DFT results

DFT-r2SCAN run on Pd2O3 [Cmmm] finished: intraband plasma frequency = 1.99 eV, square root of the mean-square Fermi velocity = 2.42 ×10⁵ m/s, resistivity–mean free path product (ρλ) = 34.4 ×10⁻¹⁶ Ω m², minimum plasma frequency = 1.46 eV, maximum plasma frequency = 2.35 eV, ρ0λ along the best axis = 27.4 ×10⁻¹⁶ Ω m²
r²SCAN+rVV10 run on tetragonal Ag3SnTe4 [I-42m] finished: intraband plasma frequency = 2.76 eV, square root of the mean-square Fermi velocity = 4.15 ×10⁵ m/s, resistivity–mean free path product (ρλ) = 29.7 ×10⁻¹⁶ Ω m², minimum plasma frequency = 2.70 eV, maximum plasma frequency = 2.79 eV, ρ0λ along the best axis = 28.9 ×10⁻¹⁶ Ω m²
DFT-r2SCAN run on tetragonal NaSr2 [I4/mmm] finished: intraband plasma frequency = 3.72 eV, square root of the mean-square Fermi velocity = 6.05 ×10⁵ m/s, resistivity–mean free path product (ρλ) = 22.5 ×10⁻¹⁶ Ω m², minimum plasma frequency = 3.67 eV, maximum plasma frequency = 3.81 eV, ρ0λ along the best axis = 21.9 ×10⁻¹⁶ Ω m²
DFT-r2SCAN run on orthorhombic Au3Cu3Zn2 [Immm] finished: intraband plasma frequency = 6.95 eV, square root of the mean-square Fermi velocity = 10.7 ×10⁵ m/s, resistivity–mean free path product (ρλ) = 11.4 ×10⁻¹⁶ Ω m², minimum plasma frequency = 6.15 eV, maximum plasma frequency = 7.40 eV, ρ0λ along the best axis = 10.1 ×10⁻¹⁶ Ω m²
DFT-r2SCAN run on rhombohedral In2LaPt9 [R-3m] finished: intraband plasma frequency = 2.87 eV, square root of the mean-square Fermi velocity = 3.47 ×10⁵ m/s, resistivity–mean free path product (ρλ) = 22.4 ×10⁻¹⁶ Ω m², minimum plasma frequency = 2.49 eV, maximum plasma frequency = 3.04 eV, ρ0λ along the best axis = 20.8 ×10⁻¹⁶ Ω m²
r²SCAN+rVV10 run on monoclinic At2Br3Fr6 [C2/m] finished: intraband plasma frequency = 0.69 eV, square root of the mean-square Fermi velocity = 2.19 ×10⁵ m/s, resistivity–mean free path product (ρλ) = 315 ×10⁻¹⁶ Ω m², minimum plasma frequency = 0.65 eV, maximum plasma frequency = 0.71 eV, ρ0λ along the best axis = 260 ×10⁻¹⁶ Ω m²
DFT-r2SCAN run on cubic ordered Ba0.5Sr0.5Pt2 [F-43m] finished: intraband plasma frequency = 3.89 eV, square root of the mean-square Fermi velocity = 4.45 ×10⁵ m/s, resistivity–mean free path product (ρλ) = 15.5 ×10⁻¹⁶ Ω m²
DFT-r2SCAN run on monoclinic AlInMg [C2/m] finished: intraband plasma frequency = 8.35 eV, square root of the mean-square Fermi velocity = 11.6 ×10⁵ m/s, resistivity–mean free path product (ρλ) = 8.84 ×10⁻¹⁶ Ω m², minimum plasma frequency = 6.86 eV, maximum plasma frequency = 9.01 eV, ρ0λ along the best axis = 7.86 ×10⁻¹⁶ Ω m²
DFT-r2SCAN run on tetragonal Mn3Nb5 [P4/mmm] finished: intraband plasma frequency = 4.77 eV, square root of the mean-square Fermi velocity = 5.49 ×10⁵ m/s, resistivity–mean free path product (ρλ) = 12.7 ×10⁻¹⁶ Ω m², minimum plasma frequency = 3.60 eV, maximum plasma frequency = 5.26 eV, ρ0λ along the best axis = 10.7 ×10⁻¹⁶ Ω m²
DFT-r2SCAN run on Fe3Zn4 [I4/mmm] finished: intraband plasma frequency = 6.40 eV, square root of the mean-square Fermi velocity = 7.98 ×10⁵ m/s, resistivity–mean free path product (ρλ) = 11.2 ×10⁻¹⁶ Ω m², minimum plasma frequency = 5.98 eV, maximum plasma frequency = 6.61 eV, ρ0λ along the best axis = 9.79 ×10⁻¹⁶ Ω m²
r²SCAN+rVV10 run on CaTeSe2 [P4/mmm] finished: intraband plasma frequency = 7.79 eV, square root of the mean-square Fermi velocity = 15.1 ×10⁵ m/s, resistivity–mean free path product (ρλ) = 12.3 ×10⁻¹⁶ Ω m², minimum plasma frequency = 7.60 eV, maximum plasma frequency = 7.88 eV, ρ0λ along the best axis = 12.3 ×10⁻¹⁶ Ω m²
DFT-r2SCAN run on hexagonal BNb2P [P6_3/mmc] finished: intraband plasma frequency = 3.41 eV, square root of the mean-square Fermi velocity = 4.80 ×10⁵ m/s, resistivity–mean free path product (ρλ) = 21.8 ×10⁻¹⁶ Ω m², minimum plasma frequency = 2.90 eV, maximum plasma frequency = 4.26 eV, ρ0λ along the best axis = 16.1 ×10⁻¹⁶ Ω m²
DFT-r2SCAN run on MgIr2Sn [P4/mmm] finished: intraband plasma frequency = 4.27 eV, square root of the mean-square Fermi velocity = 4.67 ×10⁵ m/s, resistivity–mean free path product (ρλ) = 17.8 ×10⁻¹⁶ Ω m², minimum plasma frequency = 3.81 eV, maximum plasma frequency = 4.49 eV, ρ0λ along the best axis = 14.5 ×10⁻¹⁶ Ω m²
DFT-r2SCAN run on Sc3Ta3Ru10B4 [Amm2] finished: intraband plasma frequency = 3.25 eV, square root of the mean-square Fermi velocity = 2.95 ×10⁵ m/s, resistivity–mean free path product (ρλ) = 15.1 ×10⁻¹⁶ Ω m², minimum plasma frequency = 2.52 eV, maximum plasma frequency = 4.32 eV, ρ0λ along the best axis = 8.76 ×10⁻¹⁶ Ω m²
DFT-r2SCAN run on monoclinic CN2O3Sc6 [C2/m] finished: intraband plasma frequency = 4.96 eV, square root of the mean-square Fermi velocity = 7.08 ×10⁵ m/s, resistivity–mean free path product (ρλ) = 14.5 ×10⁻¹⁶ Ω m², minimum plasma frequency = 4.47 eV, maximum plasma frequency = 5.25 eV, ρ0λ along the best axis = 13.5 ×10⁻¹⁶ Ω m²
DFT-r2SCAN run on monoclinic IrNi4V [C2/m] finished: intraband plasma frequency = 3.82 eV, square root of the mean-square Fermi velocity = 2.79 ×10⁵ m/s, resistivity–mean free path product (ρλ) = 10.1 ×10⁻¹⁶ Ω m², minimum plasma frequency = 3.71 eV, maximum plasma frequency = 4.02 eV, ρ0λ along the best axis = 9.17 ×10⁻¹⁶ Ω m²